Computed values

Formula, Space group, Case, Functional, Remark, Electron work function [eV]
BaCa2Sn, Cmcm, "(001) surface, 18.0 Å film", HSE06, -, 2.41
BaFeP, P4/nmm, "(100) surface, 5.7 Å film", r2SCAN+SOC, -, 2.64
Ca2PtP, -, "(010) film, about 9 Å thick (on the ordered crystal's own axes), with Sr for the outermost Ca", HISS, doubtful: this k-mesh is coarse for a metal, 2.71
(001) In3Te surface, Pnma, 9.7 Å film, HSE06, -, 3.89
(001) PdGa surface, P213, 12.2 Å film, r2SCAN, -, 4.48
TiRu, -, "(110) film, about 9 Å thick", r2SCAN+rVV10, -, 4.73
(11-20) RuPt surface, P-6m2, 8.2 Å film, PBEsol, -, 5.08
Sr2Ag, C2/m, "(001) surface, 15.0 Å film", HSE06, -, 2.51